First-principles data

crystal & space group & case & functional & remark & result \\
\hline
Nb$_{10}$Sn$_7$ & P$\bar{3}$1m & neutral O interstitial ($\mathrm{O_{i}}$), 34-atom supercell & vdW-DF3-opt2 & - & density of states within about 0.4 eV of the Fermi energy 0.679 states/eV per atom \\
LuPtAl (001) & Pnma & 11.5 Å thick & MACE-MPA-0 (machine-learned potential) & - & γ$_{surf}$ 1.39 J/m^2 \\
V$_6$PtNi & Pm$\bar{3}$ & neutral vacant Pt site ($\mathrm{Va_{Pt}}$), 32-atom supercell & PBEsol & - & density of states within about 0.4 eV of the Fermi energy 1.282 states/eV per atom \\
Hf$_2$Ti$_2$SnS$_{10}$ & - & sheet & r2SCAN & - & calculated max. energy gap near E$_F$ 0.965 eV; calculated E$_{gap}$ (HOMO-LUMO) 0.965 eV \\
MnAsSe & - & (001) film, approximately 8 Å thick, indexed in the ordered unit cell, with P on the outermost As sites & PBEsol & - & magnetic moment 0.33 μB/atom \\
VW2 & I4/mmm & (001) surface, 4.6 Å film & LDA & - & E$_{vac}$ − E$_F$ 3.43 eV \\
ErCuSi & P63/mmc & Lu substituting for Er, 1 in 8 & PBEsol & - & lattice constant a 4.089 Å; c-axis length 7.331 Å; average nearest-neighbor distance at the 12-coordinate dopant site 2.968 Å; lattice volume change on a per-atom basis -0.813 % \\
Al$_2$SiGeO$_6$ & P31m & - & HSE06 & - & formation energy -2.64 eV/atom \\
NbRhNi & Amm2 & (010) surface, 7.2 Å film & mBEEF & - & calculated band-gap energy 0.00 eV \\
AuAg4Ga & Amm2 & neutral Ag vacancy (site 3 of 4), 36-atom cell & PBEsol & - & density of states within about 0.4 eV of the Fermi energy 0.274 states/eV per atom \\
Mg$_3$Au$_2$In$_2$Ge$_2$ & Cm & - & MS1 & doubtful: it includes the strain energy of another functional's geometry & formation energy -0.28 eV/atom \\
Ba$_3$LaAg$_4$ & P4/mmm & neutral La self-interstitial ($\mathrm{La_{i}}$), relative to the pure elements, supercell of 32 atoms & r²SCAN+rVV10 & - & defect formation energy 1.97 eV \\